low-cristobalite SiO2 (101) facet terminated by single silanols at 4.9/nm², C atom (in a molecule with no bond to the surface; bonded to 3 H and N; one of 2 alike) of intact adsorbed SiH3(NMe2), surface coverage 0.61 nm⁻²
functional: PBEsol ΔSCF on r²SCAN+rVV10 geometries
remark: not checked against measurements
core-level C 1s binding-energy shift (relative to C bonded to 3 H and N in gaseous SiH3(NMe2)): -0.10 eV

ZnSe (F-43m) with N replacing 3.12% of the Se atoms (6.9×10²⁰ cm⁻³), periodic dopants in the neutral charge state, lattice vectors of the r2SCAN-relaxed undoped host, spin-orbit effects omitted
functional: DFT (r2SCAN)
remark: not checked against measurements
dopant scattering potential for holes (rms matrix element times cell volume, between states 0.55 Å⁻¹ apart and 0.19 eV from the band edge): 37 eV Å³

Zn/Hf co-substituted AlN in the layered hexagonal phase, kept flat, with cation-site fractions of 8.33% and 8.33%, respectively, in-plane lattice fixed to that of wurtzite (0001) at 0% biaxial strain, one Al40Zn4Hf4N48 special quasirandom structure
functional: DFT (PBEsol)
remark: not checked against measurements
lattice constant a: 3.169 Å
lattice constant c: 4.520 Å

Ca at the Σ5 (210)[001] symmetric tilt grain boundary in bcc Mo, one solute atom per 0.89 nm²
functional: DFT (r2SCAN)
remark: only its sign was checked against measurements
Rice-Wang change in the work of separation per solute atom (negative if embrittling) (solute at its most stable site on either fracture surface): -3.20 eV
change in the work of separation per area (solute at its most stable site on either fracture surface): -0.58 J/m²

reactant complex of the gas-phase insertion NbH3Cp2 + SiF2 → NbH2(SiHF2)Cp2, S = 0
functional: ωB97X-D3(BJ)
Nb-H distance (bond that the reaction breaks): 1.80 Å
Nb-H Mayer bond order (bond that the reaction breaks): 0.61
Nb-Si distance (bond that the reaction forms): 3.43 Å
Nb-Si Mayer bond order (bond that the reaction forms): 0.31
Si-H distance (bond that the reaction forms): 1.79 Å
Si-H Mayer bond order (bond that the reaction forms): 0.35

amorphous Si2N2O surface bearing 1.7 NH2 groups, 3.4 OH groups and 3.4 NH groups per square nanometer, etch step (*NH)2(*O)Si(OH) + HF(g) + H2O(g) → (*NH)2(*O)SiF + H2O(g) + H2O(g) (HF replacing OH, with H2O as the proton's relay), Si site, starting coordination 2 O (1.62, 1.66 Å) + 2 N (1.70, 1.73 Å), rupture of the 1.62 Å bond, lateral cell area 1.18 nm²
functional: rev-vdW-DF2//r²SCAN+rVV10
remark: not checked against measurements; one patch of a glass that a learned potential made; one site of one small amorphous model; the surface is metastable, as it has a lower form
co-adsorption energy of both molecules before reaction (negative if bound): -1.58 eV

wurtzite AlN (space group #186), Mn dopant on an Al site (MnAl), charge 0, spin 2, about C3v symmetry, nucleus: Al with 4 N at 1.86 to 1.90 Å, 3.13 Å from the atom with the most spin, mean of 6 alike
functional: PBEsol on HSE06 geometries
remark: the isotropic part lacks core polarization
isotropic ²⁷Al hyperfine coupling a: 5.97 MHz
axial ²⁷Al hyperfine coupling b (A∥ = a + 2b): 0.69 MHz

NiAl (space group Pm-3m), Bi on Ni's site, rich limits set by the pure elements or spontaneous vacancies, ignoring other compounds
functional: RPBE on r²SCAN geometries
remark: not checked against measurements; may not be converged with the cell's size
solution energy (Ni-rich, Bi from bulk Bi): 5.09 eV
solution energy (Al-rich, Bi from bulk Bi): 4.05 eV